First-principles data

According to rev-vdW-DF2//r2SCAN+rVV10, the reaction Bi (second layer) + Si (top layer) → Bi (top layer) + Si (second layer) (direct exchange between the top two layers; the two bonded atoms swap places directly, with no adatom or vacancy to help) on clean Si(001)-(2×1) surface, ε_xx = ε_yy = +3.0% (2.51 nm² cell) (remark: not checked against measurements; a bare dimer is flat rather than buckled in some state; its electronic state is in doubt; on this stretched face a flat dimer may be lower) has a reaction energy of -1.10 eV.
According to transition-state theory on r2SCAN+rVV10, the reaction O-AlEt2* + H2O2 → O-AlEt(OEt)* + H2O (oxidant's insertion; following O-H* + AlEt3 → O-AlEt2* + C2H6; the grafted Al is bonded to one O and one OH of the surface) on hydroxylated α-Al₂O₃(0001) with 15.3 bridging OH/nm² (1.37 nm² cell) (remark: not checked against measurements) has a log10 of the rate constant of crossing the barrier in s⁻¹ (from the adsorbed state, 100 °C) of 8.3, a log10 of the rate constant of crossing the barrier in s⁻¹ (from the adsorbed state, 200 °C) of 9.1, a log10 of the rate constant of crossing the barrier in s⁻¹ (from the adsorbed state, 300 °C) of 9.7 and a log10 of the rate constant of crossing the barrier in s⁻¹ (from the adsorbed state, 400 °C) of 10.1.
According to optB88-vdW//rev-vdW-DF2, the reaction MoO2(acac)2* + O* → MoO2(CH3C(O)CC(CH3)O)(acac)* + OH* on Mo(110) precovered with 9.1 O per nm² (1.75 nm² cell, acac: acetylacetonate) (remark: the same calculation in rev-vdW-DF2 missed its lab check on clean surfaces' barriers) has an activation barrier from the separately adsorbed reactants of 1.66 eV.
At the DD-r2SCAN level, antimony on the gallium site in GaP (gallium(III) phosphide) (net spin 1 μB at charge +1 and 0 μB at charge 0) (remark: such values missed their lab check) shows a vertical emission energy if radiative (electron capture at charge +1) of 0.70 eV, a vertical photoionization energy (electron release from charge 0) of 1.20 eV, a vertical emission energy if radiative (hole capture at charge 0) of 1.15 eV and a vertical photoionization energy (hole release from charge +1) of 1.66 eV.
According to r²SCAN, an O atom (bonded to 4 In; 2.95 Å from the defect) at interstitial H (charge +1; as a hydroxyl; nearest metals Zn at 2.3 Å, Zn at 2.5 Å, In at 2.6 Å, In at 2.8 Å and In at 2.8 Å) in amorphous multicomponent oxide with In, Ga and Zn cations in a mole ratio of 3:1:1 (remark: such values missed their lab check; a learned potential made the glass; includes a lasting rearrangement of the glass) has a quadrupole coupling C_Q of ¹⁷O of 1.89 MHz and a field-gradient asymmetry η of 0.21.
At the LAK on r2SCAN geometries level, a Ga atom (bonded to 4 O; 3.24 Å from the defect) at an O vacancy with two H 4.0 and 5.8 Å away (charge +2; as one H on metal and a hydroxyl; the missing O was bonded to 3 Ga; the metals nearest to the vacant site are Ga at 2.1 Å, Ga at 2.2 Å, Ga at 2.6 Å, Ga at 2.8 Å and Ga at 3.0 Å) in amorphous In-Ga oxide (In:Ga = 1:5) (remark: such values missed their lab check; a learned potential made the glass; includes a lasting rearrangement of the glass) shows a quadrupole coupling C_Q of ⁷¹Ga of -13.4 MHz.
At the LAK on r2SCAN geometries level, an O atom (bonded to 4 Zn at 1.92 to 2.01 Å) in amorphous oxide of Ga and Zn in the atomic ratio 1:5 (defect-free, quenched sample 3) (remark: such values missed their lab check; a learned potential made the glass) shows a quadrupole coupling C_Q of ¹⁷O of 2.26 MHz.
At the TASK on r2SCAN+rVV10 geometries level, a shorted capacitor of wurtzite Al0.67Sc0.33N (0001) between Ti-ended TiN(111) electrodes (8 cation planes thick, ordered alloy with zigzag chains of the rarer cation, rock-salt TiN strained to fit the film, abrupt single-domain model, with 1/3 H added for each outermost cation at its top interface, polarized toward the top interface) (remark: not checked against measurements; the electrode is strained by up to 5.6%) shows an out-of-plane electric field in the film (negative if it opposes the polarization) of 4.7 MV/cm.
At the PBEsol on rescaled r2SCAN geometries level, cleavage on the (100) plane of AlSb (aluminum antimonide) (F-43m) (with a stepped cut in a cell of 6.18 × 6.18 Å) (remark: not checked against measurements; the clean faces are a reconstruction, which may need heat to form; may depend on the slab's thickness) shows a relaxed work of separation (both faces together, for the lowest structure found in r2SCAN) of 1.605 J/m².
At the r²SCAN level, gallium on the lanthanum site in rhombohedral perovskite LAO shows a Bader charge of the Ga atom (defect charge +2) of 1.95 e, a Bader charge of the Ga atom (defect charge 0) of 1.89 e and a Bader charge of the Ga atom (defect charge -2) of 0.76 e.
According to HSE, a Si dangling bond (backed by two Si and one Ge, a centre of the Pb family) near the interface of SiO2 on Si0.75Ge0.25(001) strained to Si (0.9 Å into the Si0.75Ge0.25 from interface 1, total charge +1, reaction: Si-H → H in one of that atom's back bonds) (remark: one path at one site in one model; a carrier stays in the bands, so the reacting atoms have another charge; this method missed its lab check) has a forward barrier of 1.69 eV, a reverse barrier of 0.06 eV and a reaction energy (final less initial state) of 1.63 eV.
At the r2SCAN on HSE06 geometries level, rhenium on the silicon site in beta-silicon nitride (charge 0, spin 1/2, about Cs symmetry, nucleus: N with 2 Si at 1.70 to 1.72 Å and 1 Re at 1.89 Å, 1.89 Å from the atom with the most spin) (remark: in a test radical the isotropic part was over 25% off the all-electron value) shows an isotropic ¹⁴N hyperfine coupling a of -1.75 MHz and an axial ¹⁴N hyperfine coupling b (A∥ = a + 2b) of 0.27 MHz.
According to rev-vdW-DF2, O₂ on the (211) surface of iridium precovered with 1.8 CH₂CHCH₂ species per nm² (1.09 nm² cell) has a shortest bond from adsorbate O to surface Ir of 1.94 Å and a O-O bond length within the adsorbate of 1.44 Å.
At the r2SCAN with half a core hole level, an O atom (neighbours Ga at 1.84 Å (which has 4 O), Zn at 2.04 Å (5 O), Ga at 2.18 Å (5 O), In at 2.27 Å (6 O)) in amorphous multicomponent oxide with In, Ga and Zn cations in a mole ratio of 1:4:1 (defect-free, quenched sample 5, 1 eV broadening, energy scale calibrated to ZnO's measured peak) (remark: such values missed their lab check; a learned potential made the glass) shows an onset of the O K-edge absorption (where the cross-section reaches 0.25 Mb) of 532.37 eV, a centroid of the O K-edge absorption (over 528 to 548 eV) of 538.75 eV, a peak energy of the O K-edge absorption (1st of 2 peaks) of 534.4 eV and a peak energy of the O K-edge absorption (2nd of 2 peaks) of 538.6 eV.
At the DD-PBE0 on HSE06 geometries level, carbon on the oxygen site complexed with scandium on the hafnium site in monoclinic hafnia (charge 0, spin 1/2, on the O site with 3 Hf at a mean 2.08 Å, about C1 symmetry, nucleus: O with 4 Hf at 2.16 to 2.24 Å, 2.64 Å from the atom with the most spin) shows an isotropic ¹⁷O hyperfine coupling a of -13.9 MHz, an axial ¹⁷O hyperfine coupling b (A∥ = a + 2b) of -4.79 MHz, a quadrupole coupling eQVzz/h of ¹⁷O of -0.97 MHz and a net spin on the atom (in its Voronoi cell) of 0.030 electrons.
According to HSE, missing N atom near the interface of a SiO₂ film on GaN(1-100) (0.5 Å into the GaN from interface 1, at a site bonded to 3 Ga + 1 Si) (remark: one site in one model; this method missed its lab check) has an isotropic Ga-69 hyperfine coupling of the atom with the most spin (charge state -2) of 2473.3 MHz.
At the GGA-PBEsol level, the band of the Mo-Cl stretch of Cl bonded to Mo (one mode per cell) at the reacting site after the step O-H* + (O)2MoCl3* → (O)3MoCl2* + HCl (earlier: MoCl5 binds at O-H and loses Cl as HCl, then the grafted group loses Cl as HCl to another O-H) on amorphous SiO2 with 4.1 OH per nm² (1.5 nm² cell) (remark: one small patch, and a learned potential made the glass; the product may have lower forms) shows a mean length of the stretching bonds of 2.233 Å.
According to transition-state theory with Eckart tunneling on ωB97M-V//ωB97X-D3(BJ), the gas-phase abstraction B(CH3)3 + CF3 → B(CH2)(CH3)2 + CHF3 has a log10 of the reaction probability per collision (100 °C, high-pressure limit) of -7.6, a log10 of the reaction probability per collision (200 °C, high-pressure limit) of -7.1, a log10 of the reaction probability per collision (300 °C, high-pressure limit) of -6.7 and a log10 of the reaction probability per collision (400 °C, high-pressure limit) of -6.3.
According to RPBE ΔSCF on r2SCAN+rVV10 geometries, a Cl atom (bonded to 3 Ta of the surface) of reacted AlMe2Cl (split into C2H5Al (on Ta), H (on Ta) and Cl (on Ta)) on bare (110)-oriented tantalum surface (coverage 0.81 per nm²) (remark: not checked against measurements; other products may be lower) has a core-level Cl 2p3/2 binding-energy shift (relative to Cl bonded to Al in gaseous AlMe2Cl, after adding the adsorbate-free surface's work function) of -0.87 eV.
At the ωB97M-V/SMD//B3LYP-D4 level, the 1st TS for Si-N cleavage with H₂F₃⁻(aq) as the etching species and the Si(CH₃)₂(NH₂)-NHSiH₃ cluster standing in for SiCN (3 further explicit waters, etchant at 1 mol/L, associative path; at this point: Si-F forms and H transfer) shows a Si-N Wiberg bond order (bond to the leaving group) of 0.83, an intrinsic atomic orbital charge on the central Si of 1.59 e, an intrinsic atomic orbital charge on the leaving N of -1.17 e and a Si-F Wiberg bond order (forming bond) of 0.10.
According to HSE, a complex of one nitrogen vacancy and 2 fluorine atoms near the interface of Si₃N₄ on the polar surfaces of Al₀.₂₅Ga₀.₇₅N (1.4 Å into the Al0.25Ga0.75N from interface 1, the metal face, (0001), of Al0.25Ga0.75N against Si3N4) (remark: one site in one model; shallow levels aren't counted) has a stable charge with the Fermi level at the VBM of Al0.25Ga0.75N of 1 e and a stable charge with the Fermi level at the CBM of Al0.25Ga0.75N of -1 e.
At the r²SCAN level, lithium on the gallium site complexed with silicon on the gallium site in monoclinic gallium(III) oxide (charge -1, at a 4-fold site of Ga and a 6-fold site of Ga, C1 symmetry, local vibrational mode: the 2nd highest of 4, mainly a stretch of O-Si) (remark: its lab check passed, but had no case like this) shows a harmonic wavenumber of 872 cm-1, a harmonic wavenumber (³⁰Si in place of ²⁸Si at the defect's Si) of 862 cm-1 and a harmonic wavenumber (¹⁸O in place of ¹⁶O at an O 1.66 Å from the defect's Si) of 856 cm-1.
According to LAK on r2SCAN geometries, an O atom (bonded to 2 In and 2 Zn at 1.91 to 2.34 Å) in amorphous In-Zn oxide (In:Zn = 5:1) (defect-free, quenched sample 5) (remark: such values missed their lab check; a learned potential made the glass) has a quadrupole coupling C_Q of ¹⁷O of 1.01 MHz.
At the HSE level, Cd on In's site in InAl3P4 (P-43m) (an ordered alloy) (remark: a further charge may be stable; not checked against measurements) shows a highest stable charge of 0.00 e and a lowest stable charge of -1 e.
At the HSE06 on r2SCAN geometries level, an O atom (bonded to 3 In and 1 Ga; 3.31 Å from the defect) at interstitial H (charge -1; as H on metal; nearest metals Zn at 1.7 Å, Zn at 1.9 Å, In at 2.3 Å, Ga at 2.4 Å and Zn at 3.1 Å) in amorphous multicomponent oxide with In, Ga and Zn cations in a mole ratio of 5:1:3 (remark: such values missed their lab check; a learned potential made the glass; usually not the lowest form at this charge) shows a quadrupole coupling C_Q of ¹⁷O of 4.86 MHz.
At the RPBE level, a single Mg adatom at an A step (with a square microfacet) of Ni(111) (remark: the same calculation in r2SCAN+rVV10 missed its lab check on barriers) shows a hopping barrier on the upper terrace of 0.031 eV, a hopping barrier along the step's foot of 0.158 eV, a barrier for descending the step by a hop, from its upper edge of 0.484 eV, a Ehrlich-Schwoebel barrier by a hop (descent saddle less terrace saddle) of 0.453 eV, a barrier for descending the step by exchange, from its upper edge of 0.744 eV and a Ehrlich-Schwoebel barrier by exchange (descent saddle less terrace saddle) of 0.714 eV.
According to LAK on r2SCAN geometries, an In atom (bonded to 5 O; to 4 O without the defect; 3.46 Å from the defect) at interstitial H (charge +1; as a hydroxyl; nearest metals Zn at 2.3 Å, Zn at 2.4 Å, Zn at 2.5 Å, In at 2.6 Å and Zn at 2.7 Å) in amorphous oxide of In and Zn in the atomic ratio 1:2 (remark: such values missed their lab check, which had only other elements; a learned potential made the glass; includes a lasting rearrangement of the glass) has a quadrupole coupling C_Q of ¹¹⁵In of -298 MHz.
At the harmonic transition-state theory on r2SCAN+rVV10//rev-vdW-DF2 level, *CH₂CHO → *CH₂CO + *H over Pt(111) (remark: the same calculation in rev-vdW-DF2 missed its lab check on barriers) shows a log10 of the forward rate constant in s⁻¹ (200 °C) of 10.8, a log10 of the forward rate constant in s⁻¹ (300 °C) of 11.2, a log10 of the forward rate constant in s⁻¹ (400 °C) of 11.5 and a log10 of the backward rate constant in s⁻¹ (300 °C, per site at unit coverages) of 3.6.
At the RPBE on rescaled r2SCAN geometries level, a free-standing 1.7 nm thick (110) film of AuAl₂ (purple gold) (Fm-3m) (8 atomic layers, 300 K, current along [1-10]) (remark: not checked against measurements) shows a ballistic conductance per width (Fermi level shifted by -0.2 eV) of 14.6 G₀/nm, a ballistic conductance per width (Fermi level shifted by -0.1 eV) of 14.8 G₀/nm, a ballistic conductance per width (Fermi level shifted by +0.1 eV) of 14.7 G₀/nm and a ballistic conductance per width (Fermi level shifted by +0.2 eV) of 14.0 G₀/nm.
At the r2SCAN molecular dynamics level, a recoiling W atom in WSe₂ (tungsten diselenide) (2H polytype, bonded to 6 Se, 150-atom cell at 0 K, at r2SCAN+rVV10's lattice, kicked along [-0.32 1 -0.68 -0.47], 16° from pointing at a bonded neighbour, on a line that passes 0.7 Å from the Se atom 2.4 Å ahead) shows a farthest excursion of the struck atom (after a recoil of 27.1 eV) of 3.99 Å, a farthest excursion of the struck atom (after a recoil of 29.7 eV) of 4.15 Å, a farthest excursion of the struck atom (after a recoil of 35.7 eV) of 4.27 Å, a farthest excursion of the struck atom (after a recoil of 39.1 eV) of 4.78 Å and a farthest excursion of the struck atom (after a recoil of 42.8 eV) of 4.80 Å.
At the HSE level, N on O's site near the interface of amorphous HfO2 on amorphous InGa3Zn2O8 (2.3 Å into the amorphous InGa3Zn2O8 from interface 1) (remark: one site in one model; includes a wider rearrangement of the stack; its depth differs with its charge; this method missed its lab check) shows a transition level above valence band of amorphous InGa3Zn2O8 (+5/+4) of 1.00 eV.
According to r²SCAN, wurtzite GaN alloyed with Li and Hf at 12.5% and 25% of the cation sites, respectively (stress-free, one quasi-random Ga30Hf12Li6N48 cell, uniform polarization reversal through the layered hexagonal structure) (remark: the same calculation in r2SCAN+rVV10 missed its lab check; real films switch at far lower fields) has an intrinsic coercive field from the path's steepest slope (forward) of 13.9 MV/cm and an intrinsic coercive field from the path's steepest slope (backward) of 15.2 MV/cm.